Simulation summary

crystal	space group	system	theory	result
tetragonal ordered Ge₀.₅Sn₀.₅O	P4mm, tetragonal	pressurized to 2 GPa	r²SCAN+rVV10	computed smallest direct gap 1.807 eV
chalcopyrite MgSiN₂	-	ε_[110] = -1.5%, uniaxial	PBE	mean transverse strain 0.527 %
trigonal CoCu	P3m1, trigonal	biaxial ε∥ = -1.5%, (0001) plane	r2SCAN	magnetic moment 0.9 μB/atom
hexagonal RbAlSiO₄	P6₃, hexagonal	ε_[112̄0] = -1.5%, uniaxial	PBE	computed band gap 4.6 eV
monoclinic ordered PdGe₀.₂₅Si₀.₇₅	P2₁, monoclinic	-	PET-OMat-S (machine-learned potential)	bulk modulus 136 GPa
cubic TaN	-	-	revPBE	density of states within about 0.4 eV of the Fermi level 0.393 states/eV per atom
MgCdZn8O10	P3m1	+2% uniaxial strain along [1-100]	PBEsol	volume 12 Å³/atom
rhombohedral Na₆Cr₆NiO₁₄	R3̄, rhombohedral	-	PBE+U	largest spin moment on one atom 2.820 μB
monoclinic Hf₄AgZnAl₆	C2/m, monoclinic	shear strain of +4.5% between the [010] and [100] directions	MACE-MPA-0 (machine-learned potential)	energy relative to the unstrained cell 9.107 meV/atom; shear stress 3.699 GPa
monoclinic GdNi₂B₂	C2/c, monoclinic	-	PBE+U	volume 12 Å³/atom
tetragonal GeBi₂S₂Te₂	I4̄m2, tetragonal	-	LDA	formation energy 0.0 eV/atom
monoclinic ordered Sn₀.₅Si₄.₅C	Cm, monoclinic	ε_[010] = -3%, uniaxial	LDA	volume 17 Å³/atom